Q: What does hybrid DFT (HSE06) give for BaO6V2 (#55)?
A: The atomic volume is 13 Å³/atom.

Task: estimate the DFT (r2SCAN) result for Al2F4V (#139) (fixed VTl2F4 cell) (remark: without LO-TO splitting).
Answer: maximum zone-center phonon frequency (no LO-TO splitting) 758 cm-1

Q: What does PBEsol on HSE06 bands + spin-orbit coupling give for ZnSiN2 (I-42d)?
A: The μh (⊥ c, 300 K) is 46.11 cm²/(V s), the hole mobility along the c axis at room temperature is 42.76 cm²/(V s), the hole mobility at room temperature averaged over directions in the strained plane is 46.11 cm²/(V s) and the hole mobility perpendicular to the strained plane at room temperature is 42.76 cm²/(V s).

Q: What does hybrid DFT (HSE06) give for NaLiSrBr4 (Cm) (at 3 GPa) (remark: without LO-TO splitting)?
A: The maximum zone-center phonon frequency (no LO-TO splitting) is 279 cm-1.

Q: What does PBEsol+SOC give for Cu2S2Sr (#139)?
A: The calculated direct band gap is 0.994 eV.

Task: estimate the r²SCAN+rVV10+SOC result for Mo4W5 (#164) (shear strain of +3% between the [1-100] and [0001] directions).
Answer: density of states N(E) averaged over approximately EF ± 0.2 eV 0.464 states/eV per atom, energy difference ΔE with respect to the unstrained lattice 6.695 meV atom⁻¹ and τ_shear 4.690 GPa

Task: estimate the hybrid DFT (HSE06) result for Ti2MoPd (Fm-3m) (remark: doubtful: it includes the strain energy of another functional's geometry).
Answer: E_f -0.4 eV/atom

Q: What does DFT (PBEsol) give for IrN2 (P21/c) (-1.5% uniaxial strain along [100]) (remark: without LO-TO splitting)?
A: The maximum zone-center phonon frequency (no LO-TO splitting) is 902 cm-1.

Task: estimate the DFT (PBEsol) result for S3SeSr6Te2 (#5).
Answer: lowest optical phonon frequency at Γ (imaginary shown as negative) 70.82 cm-1, ε∞ (isotropic average) 5.473 and zero-frequency electronic refractive index (directional average) 2.340

Q: What does DD-r²SCANH give for BeCa3N2O (#123)?
A: The calculated energy gap is 2.9 eV.

Q: What does DFT (LDA) give for AgGaZr2 (#25)?
A: The density of states N(E) averaged over approximately EF ± 0.2 eV is 0.702 states/eV per atom and the avg. Fermi velocity vF is 2.964 10⁵ m/s.

Q: What does hybrid DFT (HSE06) give for GeO4Pt (#109)?
A: The lowest optical phonon frequency at Γ (imaginary shown as negative) is 108.9 cm-1.